{"compound": "TiSi3O8", "space_group": "Pmmm", "system": "neutral point defect V_O (site 4 of 4), pure-element reservoirs, 36-atom supercell", "method": "MS-B86bl", "remark": "doubtful: it includes the strain energy of another functional's geometry", "E_f [eV]": 4.87}